Simulation summary

According to scalar-relativistic LDA, a two-atom system of uncharged Ar and Mo in free space (head-on impact, CM-frame energies, lowest electronic state obtained) (remark: not checked against measurements) has a minimum internuclear distance at a collision energy of 1000 eV of 0.556 Å and a minimum internuclear distance at a collision energy of 3000 eV of 0.3803 Å.
According to scalar-relativistic CCSD(T), a two-atom system of uncharged P and Ta in free space (head-on impact, CM-frame energies, lowest electronic state obtained) (remark: not checked against measurements; lacks spin-orbit coupling, which matters here) has a minimum internuclear distance at a collision energy of 1 eV of 1.692 Å, a minimum internuclear distance at a collision energy of 3 eV of 1.639 Å, a minimum internuclear distance at a collision energy of 10 eV of 1.511 Å, a minimum internuclear distance at a collision energy of 30 eV of 1.309 Å and a minimum internuclear distance at a collision energy of 300 eV of 0.804 Å.
At the scalar-relativistic Hartree-Fock level, a two-atom system of uncharged Se and In in free space (head-on impact, CM-frame energies, lowest electronic state obtained) (remark: not checked against measurements) shows a minimum internuclear distance at a collision energy of 1 eV of 1.958 Å, a minimum internuclear distance at a collision energy of 3 eV of 1.854 Å, a minimum internuclear distance at a collision energy of 10 eV of 1.661 Å, a minimum internuclear distance at a collision energy of 30 eV of 1.423 Å, a minimum internuclear distance at a collision energy of 100 eV of 1.141 Å and a minimum internuclear distance at a collision energy of 300 eV of 0.906 Å.
At the scalar-relativistic ωB97M-V level, a two-atom system of uncharged Te and Hf in free space (head-on impact, CM-frame energies, lowest electronic state obtained) (remark: not checked against measurements; lacks spin-orbit coupling, which matters here) shows a minimum internuclear distance at a collision energy of 1 eV of 1.988 Å, a minimum internuclear distance at a collision energy of 3 eV of 1.923 Å, a minimum internuclear distance at a collision energy of 10 eV of 1.776 Å, a minimum internuclear distance at a collision energy of 30 eV of 1.557 Å and a minimum internuclear distance at a collision energy of 100 eV of 1.257 Å.
At the scalar-relativistic CCSD(T) level, an isolated pair of neutral F and K atoms (lowest electronic state found, head-on collision, by centre-of-mass energy) (remark: not checked against measurements) shows a minimum internuclear distance at a collision energy of 1 eV of 1.488 Å, a minimum internuclear distance at a collision energy of 3 eV of 1.422 Å, a minimum internuclear distance at a collision energy of 10 eV of 1.259 Å, a minimum internuclear distance at a collision energy of 30 eV of 1.014 Å, a minimum internuclear distance at a collision energy of 100 eV of 0.767 Å and a minimum internuclear distance at a collision energy of 300 eV of 0.575 Å.
According to scalar-relativistic PBE0, a two-atom system of uncharged Sr and Ag in free space (head-on impact, CM-frame energies, lowest electronic state obtained) (remark: not checked against measurements) has a minimum internuclear distance at a collision energy of 1000 eV of 0.677 Å and a minimum internuclear distance at a collision energy of 3000 eV of 0.4775 Å.
According to scalar-relativistic CCSD(T), a two-atom system of uncharged K and Cd in free space (head-on impact, CM-frame energies, lowest electronic state obtained) (remark: not checked against measurements) has a minimum internuclear distance at a collision energy of 1 eV of 2.592 Å, a minimum internuclear distance at a collision energy of 3 eV of 2.196 Å, a minimum internuclear distance at a collision energy of 10 eV of 1.757 Å, a minimum internuclear distance at a collision energy of 30 eV of 1.415 Å, a minimum internuclear distance at a collision energy of 100 eV of 1.083 Å and a minimum internuclear distance at a collision energy of 300 eV of 0.823 Å.
According to scalar-relativistic r2SCAN, a two-atom system of uncharged Ge and Ru in free space (head-on impact, CM-frame energies, lowest electronic state obtained) (remark: not checked against measurements) has a minimum internuclear distance at a collision energy of 1 eV of 1.716 Å, a minimum internuclear distance at a collision energy of 3 eV of 1.657 Å, a minimum internuclear distance at a collision energy of 10 eV of 1.525 Å, a minimum internuclear distance at a collision energy of 30 eV of 1.336 Å, a minimum internuclear distance at a collision energy of 100 eV of 1.091 Å and a minimum internuclear distance at a collision energy of 300 eV of 0.853 Å.
At the scalar-relativistic LDA level, a two-atom system of uncharged Kr and Ba in free space (head-on impact, CM-frame energies, lowest electronic state obtained) (remark: not checked against measurements) shows a minimum internuclear distance at a collision energy of 1 eV of 2.577 Å, a minimum internuclear distance at a collision energy of 3 eV of 2.292 Å, a minimum internuclear distance at a collision energy of 10 eV of 1.953 Å, a minimum internuclear distance at a collision energy of 30 eV of 1.628 Å, a minimum internuclear distance at a collision energy of 100 eV of 1.267 Å and a minimum internuclear distance at a collision energy of 300 eV of 0.959 Å.
At the scalar-relativistic Hartree-Fock level, a two-atom system of uncharged F and I in free space (head-on impact, CM-frame energies, lowest electronic state obtained) (remark: not checked against measurements) shows a minimum internuclear distance at a collision energy of 1 eV of 1.591 Å, a minimum internuclear distance at a collision energy of 3 eV of 1.505 Å, a minimum internuclear distance at a collision energy of 10 eV of 1.354 Å, a minimum internuclear distance at a collision energy of 30 eV of 1.175 Å, a minimum internuclear distance at a collision energy of 100 eV of 0.951 Å and a minimum internuclear distance at a collision energy of 300 eV of 0.720 Å.
At the scalar-relativistic LDA level, a two-atom system of uncharged Si and Hg in free space (head-on impact, CM-frame energies, lowest electronic state obtained) (remark: not checked against measurements) shows a minimum internuclear distance at a collision energy of 1 eV of 1.894 Å, a minimum internuclear distance at a collision energy of 3 eV of 1.772 Å, a minimum internuclear distance at a collision energy of 10 eV of 1.564 Å, a minimum internuclear distance at a collision energy of 30 eV of 1.327 Å, a minimum internuclear distance at a collision energy of 100 eV of 1.058 Å and a minimum internuclear distance at a collision energy of 300 eV of 0.824 Å.
According to scalar-relativistic Hartree-Fock, a two-atom system of uncharged Cu and Sb in free space (head-on impact, CM-frame energies, lowest electronic state obtained) (remark: not checked against measurements) has a minimum internuclear distance at a collision energy of 1 eV of 2.065 Å, a minimum internuclear distance at a collision energy of 3 eV of 1.890 Å, a minimum internuclear distance at a collision energy of 10 eV of 1.632 Å, a minimum internuclear distance at a collision energy of 30 eV of 1.377 Å, a minimum internuclear distance at a collision energy of 100 eV of 1.106 Å and a minimum internuclear distance at a collision energy of 300 eV of 0.875 Å.
At the scalar-relativistic MP2 level, a two-atom system of uncharged Cl and As in free space (head-on impact, CM-frame energies, lowest electronic state obtained) (remark: not checked against measurements) shows a minimum internuclear distance at a collision energy of 1000 eV of 0.517 Å.
According to scalar-relativistic LDA, an isolated pair of neutral Mo and Au atoms (lowest electronic state found, head-on collision, by centre-of-mass energy) (remark: not checked against measurements) has a minimum internuclear distance at a collision energy of 1 eV of 1.905 Å, a minimum internuclear distance at a collision energy of 3 eV of 1.830 Å, a minimum internuclear distance at a collision energy of 10 eV of 1.669 Å, a minimum internuclear distance at a collision energy of 30 eV of 1.459 Å, a minimum internuclear distance at a collision energy of 100 eV of 1.198 Å and a minimum internuclear distance at a collision energy of 300 eV of 0.966 Å.
At the scalar-relativistic ωB97M-V level, a two-atom system of uncharged Lu and Ir in free space (head-on impact, CM-frame energies, lowest electronic state obtained) (remark: not checked against measurements; lacks spin-orbit coupling, which matters here) shows a minimum internuclear distance at a collision energy of 1 eV of 1.754 Å, a minimum internuclear distance at a collision energy of 3 eV of 1.700 Å, a minimum internuclear distance at a collision energy of 10 eV of 1.582 Å, a minimum internuclear distance at a collision energy of 30 eV of 1.415 Å and a minimum internuclear distance at a collision energy of 100 eV of 1.191 Å.
At the scalar-relativistic CCSD(T) level, a two-atom system of uncharged Mo and Ru in free space (head-on impact, CM-frame energies, lowest electronic state obtained) (remark: not checked against measurements; less sure, as one determinant describes the pair poorly) shows a minimum internuclear distance at a collision energy of 1 eV of 1.635 Å, a minimum internuclear distance at a collision energy of 3 eV of 1.585 Å, a minimum internuclear distance at a collision energy of 10 eV of 1.479 Å, a minimum internuclear distance at a collision energy of 30 eV of 1.325 Å and a minimum internuclear distance at a collision energy of 100 eV of 1.112 Å.
According to scalar-relativistic PBE0, an isolated pair of neutral Tc and Sn atoms (lowest electronic state found, head-on collision, by centre-of-mass energy) (remark: not checked against measurements) has a minimum internuclear distance at a collision energy of 1 eV of 1.976 Å, a minimum internuclear distance at a collision energy of 3 eV of 1.893 Å, a minimum internuclear distance at a collision energy of 10 eV of 1.722 Å, a minimum internuclear distance at a collision energy of 30 eV of 1.498 Å, a minimum internuclear distance at a collision energy of 100 eV of 1.208 Å and a minimum internuclear distance at a collision energy of 300 eV of 0.947 Å.
According to scalar-relativistic CCSD(T), a two-atom system of uncharged S and Sn in free space (head-on impact, CM-frame energies, lowest electronic state obtained) (remark: not checked against measurements) has a minimum internuclear distance at a collision energy of 1 eV of 1.713 Å, a minimum internuclear distance at a collision energy of 3 eV of 1.660 Å, a minimum internuclear distance at a collision energy of 10 eV of 1.533 Å, a minimum internuclear distance at a collision energy of 30 eV of 1.335 Å, a minimum internuclear distance at a collision energy of 100 eV of 1.052 Å and a minimum internuclear distance at a collision energy of 300 eV of 0.808 Å.
At the scalar-relativistic ωB97M-V level, a two-atom system of uncharged Si and Bi in free space (head-on impact, CM-frame energies, lowest electronic state obtained) (remark: not checked against measurements) shows a minimum internuclear distance at a collision energy of 300 eV of 0.841 Å, a minimum internuclear distance at a collision energy of 1000 eV of 0.596 Å and a minimum internuclear distance at a collision energy of 3000 eV of 0.4137 Å.
According to scalar-relativistic CCSD(T), a two-atom system of uncharged Zn and Cs in free space (head-on impact, CM-frame energies, lowest electronic state obtained) (remark: not checked against measurements) has a minimum internuclear distance at a collision energy of 1 eV of 2.771 Å, a minimum internuclear distance at a collision energy of 3 eV of 2.284 Å, a minimum internuclear distance at a collision energy of 10 eV of 1.807 Å, a minimum internuclear distance at a collision energy of 30 eV of 1.461 Å, a minimum internuclear distance at a collision energy of 100 eV of 1.137 Å and a minimum internuclear distance at a collision energy of 300 eV of 0.892 Å.
According to scalar-relativistic CCSD(T), a two-atom system of uncharged V and Lu in free space (head-on impact, CM-frame energies, lowest electronic state obtained) (remark: not checked against measurements; less sure, as one determinant describes the pair poorly) has a minimum internuclear distance at a collision energy of 1 eV of 1.898 Å and a minimum internuclear distance at a collision energy of 3 eV of 1.723 Å.
At the scalar-relativistic CCSD(T) level, a two-atom system of uncharged Ba and Tl in free space (head-on impact, CM-frame energies, lowest electronic state obtained) (remark: not checked against measurements; lacks spin-orbit coupling, which matters here) shows a minimum internuclear distance at a collision energy of 1 eV of 2.584 Å, a minimum internuclear distance at a collision energy of 3 eV of 2.342 Å, a minimum internuclear distance at a collision energy of 10 eV of 1.999 Å, a minimum internuclear distance at a collision energy of 30 eV of 1.668 Å and a minimum internuclear distance at a collision energy of 100 eV of 1.328 Å.
At the scalar-relativistic ωB97M-V level, a two-atom system of uncharged Mn and Y in free space (head-on impact, CM-frame energies, lowest electronic state obtained) (remark: not checked against measurements) shows a minimum internuclear distance at a collision energy of 1 eV of 2.076 Å, a minimum internuclear distance at a collision energy of 3 eV of 1.739 Å, a minimum internuclear distance at a collision energy of 10 eV of 1.475 Å, a minimum internuclear distance at a collision energy of 30 eV of 1.251 Å, a minimum internuclear distance at a collision energy of 100 eV of 1.007 Å and a minimum internuclear distance at a collision energy of 300 eV of 0.801 Å.
At the scalar-relativistic Hartree-Fock level, an isolated pair of neutral Mo and Ir atoms (lowest electronic state found, head-on collision, by centre-of-mass energy) (remark: not checked against measurements; lacks spin-orbit coupling, which matters here) shows a minimum internuclear distance at a collision energy of 3 eV of 1.995 Å, a minimum internuclear distance at a collision energy of 10 eV of 1.654 Å, a minimum internuclear distance at a collision energy of 30 eV of 1.421 Å and a minimum internuclear distance at a collision energy of 100 eV of 1.177 Å.